wurtzite ZnO containing 75 at.% magnesium relative to total cations, zero stress, single Mg36Zn12O48 SQS, homogeneous polarization switching via the nonpolar h-BN-like phase by r²SCAN+rVV10 -> volume per cation site (at the transition state) 22.94 Å³, c/a ratio (at the transition state) 1.413, theoretical band gap (at the transition state) 3.1 eV
gas-phase dissociative ionization e⁻ + SnMe4 → SnMe3 + CH3⁺ + 2 e⁻ by CCSD(T)//ωB97X-D3(BJ) (remark: not checked against measurements) -> thermochemical threshold energy at 0 K 12.82 eV
amorphous InGaZnO_x (In/Ga/Zn molar ratio 1/1/4), Ga atom (bonded to 5 O; 2.74 Å from the defect) at interstitial H (charge -1; as a hydroxyl; nearest metals Zn at 2.3 Å, In at 2.6 Å, Ga at 2.7 Å, In at 2.8 Å and Ga at 2.8 Å) by r2SCAN (remark: such values missed their lab check; a learned potential made the glass; it may ionize in a larger cell; metals trap two of the electrons, and in HSE06 such forms are almost never as stable as charge +1) -> quadrupole coupling C_Q of ⁷¹Ga 21.4 MHz, field-gradient asymmetry η 0.36
an O vacancy near the interface of amorphous Al2O3 on amorphous SiO2, 4.7 Å into the amorphous SiO2 from interface 1, at a site bonded to 2 Si, Fermi level at the VBM of amorphous Al2O3, against O2 molecules by r2SCAN (remark: one site in one model; a lower state of another sort isn't counted; not checked against measurements) -> formation energy (charge +1) 5.62 eV
amorphous InGaZnO4 of low density (5.24 g/cm³), O atom (bonded to 1 In and 2 Ga at 1.86 to 2.17 Å), defect-free, quenched sample 6 by HSE06 on r²SCAN geometries (remark: such values missed their lab check; a learned potential made the glass) -> quadrupole coupling C_Q of ¹⁷O 4.77 MHz
P42/nmc tetragonal ZrO2, Al on 12.5% of cation sites, compensating O vacancies on 3.12% of O sites, 0 GPa, Zr28Al4O62 quasirandom supercell, single configuration by r2SCAN (remark: not checked against measurements; the tetragonal cell is distorted, and is tetragonal only on average) -> mean optical permittivity 4.81
missing O atom with H added, near the boundary of amorphous Al2O3 on amorphous In3GaZn2O8, at a depth of 5.2 Å in amorphous Al2O3 from interface 1 by HSE06 (remark: one site in one model; not checked against measurements) -> binding energy (positive if bound) relative to a free H atom (charge +1 before and after) 3.88 eV
zinc blende Al0.67Sc0.33N with La on 2.08% of the cation sites, stress-free, one quasi-random Al31Sc16LaN48 cell by r²SCAN+rVV10 -> effective coordination number of N 3.8, mean bond length of N 1.956 Å